First-principles data

Calculations on Mg₅Se₄S (R3̄m) with G0W0 with spin-orbit coupling yield a computed band gap of 3.49 eV.

With G0W0 with spin-orbit coupling, we obtain for HfMgN₂ (R3̄m) a computed band gap of 2.33 eV.

Calculations on Nb₂Sn₃CdO₉ (Cm) with DD-r²SCANH with spin-orbit coupling yield a computed band gap of 3.54 eV.

With r²SCANh, we obtain for LiAg7Ga8O16 (P1) a computed band gap of 1.69 eV.